First-principles data

crystal, symmetry, case, theory, remark, formation energy per atom [eV per atom]
lanthanum tantalate (LaTaO₄), Cmc2₁, -, MACE-MPA-0+D3(BJ) (machine-learned potential), -, -3.5
K2 Nb1 O6 Ta1, Fm3̄m, -, PW91, -, -2.6
Nb1 Pd1 S6 Ta1, Cm, -, PBE+D3(BJ), -, -0.9
Co2 Mn1 Mo1 P2, Pmn2₁, -, SevenNet-l3i5 (machine-learned potential), -, -0.7
S4 Sn1 V1, P2/m, -, MACE-MPA-0 (machine-learned potential), doubtful: it includes the strain energy of another functional's geometry, -0.5
Hf2SnS6, C2/m, -, PET-OMAD-S+D3(BJ) (machine-learned potential), -, -1.3
Ge4 Sc1 Ta1, F222, -, MACE-MPA-0 (machine-learned potential), -, -0.3
Sb2BiBrI2, P21, -, r²SCAN, doubtful: it relaxed to a cell whose proportions differ from the given one's by over 8%, -0.3
niobium disulfide (NbS₂), P3̄m1, "sheet, 1L", MACE-MPA-0 (machine-learned potential), doubtful: it includes the strain energy of another functional's geometry, -1.0
Hg5 S1 Te4, Imm2, -, GGA-PBEsol, -, -0.1
Al2InF9, P-3m1, -, GGA-PBEsol, -, -3.2
VMoO2, P-3m1, -, GGA-PBE, doubtful, -1.3
Cd2 S5 Se4 Te1 Zn8, Pm, -, GGA-PBEsol, doubtful: it includes the strain energy of another functional's geometry, -0.6
C1 Hf5 N4, I4/m, -, PET-OMat-S (machine-learned potential), -, -1.7
SnSi3C4, P-43m, -, PBE+rVV10L, doubtful: it includes the strain energy of another functional's geometry, 0.1
La1 O4 Zn3, P4̄3m, -, r²SCAN, -, -1.9